compound, symmetry, functional, remark, K/μ, longitudinal wave velocity [km s⁻¹], transverse sound velocity [km s⁻¹], average elastic wave velocity v_m [km s⁻¹], Debye temp. [K], minimum phonon thermal conductivity [W/(m K)]
Ca3Y5, P4/mmm, r²SCAN, "metallic, and in good metals electrons carry most of the heat", 1.41, 4.18, 2.52, 2.79, 250, 0.46
La2CoSi3, P6/mmm, r²SCAN, "metallic, and in good metals electrons carry most of the heat", 1.27, 5.63, 3.49, 3.85, 415, 0.92
AlCu4La, Cmmm, r²SCAN, "metallic, and in good metals electrons carry most of the heat", 2.37, 4.75, 2.47, 2.76, 325, 0.84
B2CaPd7Sr2, R-3m, r²SCAN, "metallic, and in good metals electrons carry most of the heat", 2.31, 4.53, 2.38, 2.66, 306, 0.77
Ca2Rh3Si, R-3m, r²SCAN, "metallic, and in good metals electrons carry most of the heat", 2.31, 5.50, 2.88, 3.22, 373, 0.94
C2Ca, Immm, r²SCAN, -, 3.17, 6.38, 3.01, 3.38, 397, 1.1
F6FeLiMn, P321, r2SCAN+U, -, 2.32, 5.45, 2.85, 3.19, 421, 1.2
IrRh2Y4, R-3m, r²SCAN, "metallic, and in good metals electrons carry most of the heat", 2.58, 4.23, 2.14, 2.40, 253, 0.59